Simulation summary

When the ruthenium self-interstitial diffusing along the symmetrical Σ3 (111)[1-10] tilt boundary in CsCl-structured RuAl is calculated with DFT (PBEsol) (remark: not checked against measurements), the migration activation energy E_a,m parallel to [1-10] is 2.08 eV, the migration activation energy E_a,m parallel to [11-2] is 2.08 eV, the lowest-direction migration energy relative to bulk is 2.01 eV and the migration barrier in the easiest direction minus the bulk's, plus the segregation energy is -2.43 eV.

We ran DFT (PBEsol) on diffusion of interstitial boron in o-hafnium oxide (Pca21) (path: the lowest for long-range travel along one line, charge +3) (remark: not checked against measurements) and found that its migration barrier is 0.65 eV.

When Co migration by the vacancy mechanism in W (Im-3m) (path: the lowest for long-range travel, on W's site, paired with a vacancy of W) is calculated with DFT (r2SCAN), the migration barrier is 1.85 eV.

When the Al adatom on Al/Ti-terminated Cmmm Al2Ti(010) (ideal cut, lowest-energy termination, with the a axis shorter than b) is calculated with RPBE (remark: the same calculation in r2SCAN missed its lab check on pure metals' adatoms; uses lower magnetic states in which it wasn't relaxed), the barrier height for migration along the [100] direction is 0.40 eV, the activation energy for diffusion along [100] (formation + migration), stoichiometric crystal at 300 °C is 1.27 eV, the migration barrier perpendicular to [100] is 0.40 eV and the E_a of diffusion ⊥ [100], formation energy included, stoichiometric crystal at 300 °C is 1.27 eV.

We ran DFT (r2SCAN) on a vacant Ti site on the Si/Ti-terminated (001) facet of TiSi (structure type FeB) (bulk-terminated, minimum-surface-energy termination) (remark: this method missed its lab check on pure metals' adatoms; a lower path may exist; may include the magnetism of the slab's underside; uses lower magnetic states in which it wasn't relaxed; this ideal face wouldn't be stable in equilibrium) and found that its migration barrier perpendicular to [010] is 2.92 eV and its E_a of diffusion ⊥ [010], formation energy included, stoichiometric crystal at 300 °C is 3.79 eV.

We ran DFT (r2SCAN) on diffusion of interstitial hydrogen in zinc-blende gallium phosphide (path: the lowest for long-range travel, charge +1) (remark: not checked against measurements) and found that its migration barrier is 0.77 eV, its ΔV_m (> 0 if the migration barrier rises under compression) is -6.3 Å^3, its biaxial strain sensitivity of the activation energy for migration, (001) plane, tension positive, signed minimum over orientations is 23 meV/%, its biaxial strain sensitivity of the activation energy for migration, (001) plane, tension positive, signed maximum over orientations is 72 meV/%, its lowest (signed) strain coefficient of the migration energy among orientations, under uniaxial tension along [110] is 8 meV/% and its maximum strain derivative of the migration barrier over orientations, uniaxial stress along [110] (tensile strain positive) is 63 meV/%.

When Ga migration by the vacancy mechanism in CuAl2 (I4/mcm) (on Al's site, paired with a vacancy of Al) is calculated with RPBE on r2SCAN geometries (remark: not checked against measurements; an upper bound; activation energies built on it missed their lab check), the in-plane migration barrier, (110) plane is 0.60 eV, the upper-bound activation energy for migration in three dimensions is 0.94 eV and the energy of the highest solute–vacancy exchange transition state above the lowest-energy solute–vacancy pair is 0.41 eV.

We ran RPBE on a V_Hf center in dihafnium silicide (Hf2Si) (I4/mcm) (remark: the same calculation in r2SCAN missed its lab check on diffusion in compounds) and found that its activation energy for migration within the ab plane is 1.72 eV, its activation enthalpy of diffusion perpendicular to c, ΔH_f + ΔH_m, at stoichiometry and 300 °C is 5.35 eV, its migration barrier along c is 1.72 eV and its c-axis diffusion activation energy Q, E_f + E_m, stoichiometric composition at 300 °C is 5.35 eV.

When diffusion of interstitial aluminum in tantalum nitride (TaN) (P-6m2) is calculated with DFT (r2SCAN) (remark: not checked against measurements), the in-plane migration barrier, (001) plane is 2.75 eV, the upper-bound activation energy for migration in three dimensions is 4.25 eV and the transition-state solution energy of Al, highest saddle, vs. elemental bulk Al is 12.37 eV.

When diffusion of interstitial argon in zinc-blende Si0.5Ge0.5 (an ordered alloy, path: the lowest for long-range travel, charge 0) is calculated with DFT (r2SCAN) (remark: not checked against measurements), the migration barrier is 1.37 eV, the ΔV_m (> 0 if the migration barrier rises under compression) is 1.7 Å^3, the biaxial strain sensitivity of the activation energy for migration, (001) plane, tension positive is -12 meV/%, the lowest (signed) strain coefficient of the migration energy among orientations, under uniaxial tension along [110] is -80 meV/% and the maximum strain derivative of the migration barrier over orientations, uniaxial stress along [110] (tensile strain positive) is 69 meV/%.

When diffusion of interstitial fluorine in diamond cubic silicon (Fd-3m) (path: the lowest for long-range travel, charge -1) is calculated with hybrid DFT (HSE06), the migration barrier is 0.63 eV.

We ran optB86b-vdW on r2SCAN geometries on diffusion of interstitial gallium in nickel monosilicide (NiSi) (Pnma) (cell setting with b < a < c) (remark: not checked against measurements) and found that its energy barrier for migration parallel to [010] is 1.33 eV, its in-plane migration barrier, (100) plane is 1.67 eV, its 3D migration barrier is 1.86 eV and its transition-state solution energy of Ga, highest saddle, vs. elemental bulk Ga is 4.00 eV.

We ran DFT (PBEsol) on diffusion of the Si vacancy along the coincidence interface of tetragonal WSi2(110) with N-terminated TiN(111) (4:9 supercell match, relative rotation 0.2°, with the strain (1.2% and 0.4%) applied to TiN) (remark: the same calculation in r2SCAN missed its lab check; an idealized interface) and found that its migration activation energy E_a,m parallel to [-111] is 0.84 eV, its in-plane migration barrier perpendicular to [-111] is 0.84 eV, its lowest-direction migration energy relative to bulk is 0.17 eV and its migration barrier in the easiest direction minus the bulk's, plus the segregation energy is -0.71 eV.

We ran DFT (r2SCAN) on diffusion of interstitial beryllium in ordered Hf0.5Zr0.5O2 (Pc) (an ordered alloy, path: the lowest for long-range travel along one line, charge +2) (remark: not checked against measurements) and found that its migration barrier is 0.96 eV.

We ran hybrid DFT (HSE06) on diffusion of interstitial chlorine in cubic diamond (carbon) (path: the lowest for long-range travel, charge +1) and found that its migration barrier is 0.82 eV.

When Mo migration by the vacancy mechanism in Zr (P63/mmc) (on Zr's site, paired with a vacancy of Zr) is calculated with DFT (r2SCAN) (remark: not checked against measurements; a lower path may be missing), the in-plane migration barrier, (001) plane is 0.67 eV, the upper-bound activation energy for migration in three dimensions is 0.79 eV and the energy of the highest solute–vacancy exchange transition state above the lowest-energy solute–vacancy pair is 0.67 eV.